Simulation summary

The reaction S-S + CH3OH → S-OCH3 + H-S of one molecule with one S-S bond in amorphous GeS2 (at one 2.05 Å bond picked as typical, with the attacked S bonded to 1 S and 1 Ge, and the leaving S to 1 S and 1 Ge at an angle of 93° to the bond) was studied in r2SCAN+rVV10 (remark: not checked against measurements; a learned potential made the glass), where its insertion energy of the intact molecule from the gas phase to a site beside the bond in the empty glass equals -0.34 eV.